DFT results

crystal & space group & case & functional & remark & result & experiment \\
\hline
anatase TiO$_2$ & I4$_1$/amd, no. 141 & point defect Co$_\text{Ti}$, ground-state configuration in each charge state & HSE06 & an unsure charge correction; the supercell may bias an open shell's anisotropy; not checked against measurements & ε(-1/-2) − E$_{VBM}$ at ΔV/V = +1.5% (hydrostatic) 2.302 eV; Fermi level above E$_V$ at which the stable charge state changes between -1 and -2, with +2% biaxial strain in the (001) plane 2.203 eV; defect level E(-1/-2) − E$_v$ in the most stable orientation, uniaxially stressed along [100] to +1% strain 2.344 eV & - \\
Al & Fm$\bar{3}$m, no. 225 & Ti_Al–S_Al pair (with S off-center), supercell of 108 sites, pair distance 4.44 Å, ideal sites 4.88 Å apart, 2 shared host neighbours, S with 5 neighbouring Al & r2SCAN & - & relaxation volume difference ΔΩ$_{rel}$ (pair minus sum of isolated defects) -0.1 Å3; greatest distance moved by a host atom 0.20 Å; Bader charge on Ti 0.92 e; minimum Ti-Al distance 2.78 Å; distance of the titanium atom from its nominal lattice position 0.04 Å; Bader charge on S -1.82 e & - \\
bare Ru(0001) surface & - & Cl atom (bonded to 3 Ru of the surface; one of 2 alike) of reacted WCl5 (split into Cl3W (on Ru) and 2 × Cl (on Ru)), surface coverage 0.99 nm⁻² & r2SCAN ΔSCF on r2SCAN+rVV10 geometries & its lab check passed, but had no case like this; other products may be lower & Cl 2p3/2 core-electron binding energy (CEBE) from E$_F$ on a scale anchored to one measured line 198.78 eV & - \\
cuprostibite (Cu$_2$Sb) & - & - & PBEsol & - & a-axis lattice constant 3.9593 Å; lattice parameter c 6.0397 Å & a = 3.97, c = 6.07 Å (γ (C38)) \\
bare Mo(110) surface & - & C atom (in C2H4; bonded to 2 H and C, and to 2 Mo of the surface) of the adsorbed product of the step Et* → CH2=CH2* + H* (earlier: Et is adsorbed alone), surface coverage 0.89 nm⁻² & RPBE ΔSCF on r2SCAN+rVV10 geometries & not checked against measurements; the product may have lower forms & chemical shift of the carbon 1s binding energy relative to C with 3 H and one C as neighbours in C$_2$H$_6$ vapour after adding the work function of the surface without adsorbate -2.23 eV & - \\
amorphous InGaZnO_x (In/Ga/Zn molar ratio 1/2/1) & - & Zn atom (bonded to 4 O; 3.62 Å from the defect) at an O vacancy holding two H (charge +2; as one H on metal and a hydroxyl; the missing O was bonded to 1 In, 2 Ga and 1 Zn; nearest metals Ga at 1.7 Å, Ga at 2.2 Å, In at 2.4 Å, Zn at 2.5 Å and Zn at 3.6 Å) & LAK on r2SCAN geometries & such values missed their lab check; a learned potential made the glass & ⁶⁷Zn NQCC (C_Q) -21.7 MHz & - \\
amorphous Si3N4 with 4.3 NH2 and 4.3 NH per nm² & - & reaction [C6H4N3]* + Ru(tmm)(CO)3 → [C6H4N3]Ru(tmm)(CO)2* + CO (Ru(tmm)(CO)3 = tricarbonyl(trimethylenemethane)ruthenium) at a full inhibitor layer of benzotriazole (bound by benzotriazole + NH2* → C6H4N3* + NH3; 3.4 per nm²), less one molecule per cell,, 1.16 nm² cell & r2SCAN+rVV10 & not checked against measurements; its edge-sharing tetrahedra may be unusually reactive; one patch of a glass that a learned potential made; the slab has a lower form & energy of the adsorbed products relative to the separated reactants 0.67 eV; reaction energy from the separated reactants to the separated products 0.68 eV & - \\
amorphous SiO2 with 4.1 OH per nm² & - & C atom (in C3H9OSi; bonded to 3 H and O) of the adsorbed product of the step O-H* + SiMe3(OMe) → O-SiMe2(OMe)* + CH4, coverage 0.69 per nm² & PBEsol ΔSCF on r2SCAN+rVV10 geometries & not checked against measurements; one small patch, and a learned potential made the glass; the surface is metastable, as it has a lower form; the product may have lower forms & core-level C 1s binding-energy shift (relative to C bonded to 3 H and O in gaseous SiMe3(OMe)) 0.01 eV & - \\
the gas-phase dissociation SnH2(OMe) → SnH(OMe) + H & - & - & ωB97M-V//ωB97X-D3(BJ) & not checked against measurements & bond dissociation energy D_0 1.49 eV & - \\
the gas-phase reaction ZrCl4(NH2Me) → ZrCl4 + MeNH2 & - & - & a collision-limit estimate on ωB97M-V//PBE0-D3(BJ) & not checked against measurements & log10 of the upper limit to the high-pressure-limit rate constant (s⁻¹) at 200 °C 6.0; log10 of the upper limit to the high-pressure-limit rate constant (s⁻¹) at 300 °C 8.0; log10 of the upper limit to the high-pressure-limit rate constant (s⁻¹) at 400 °C 9.4 & - \\
WC & P$\bar{6}$m2, no. 187 & point defect Ru$_\text{i}$ & r2SCAN & - & Bader charge on Ru -0.38 e; Ru site moment, m(Ru) 0.0 Bohr magnetons; defect relaxation volume 22.1 Å3; minimum Ru-C distance 1.84 Å; minimum Ru-W distance 2.32 Å & - \\
the aqueous conversion of [GaCl3(H2O)] (tetrahedral, singlet) to [GaCl3(H2O)2] (trigonal bipyramidal, singlet) & - & balanced by liquid water & LC-ωPBE-D3(BJ)/SMD//B3LYP-D4 with no outer waters & not checked against measurements & ΔG°(25 °C) 12.3 kJ mol⁻¹ & - \\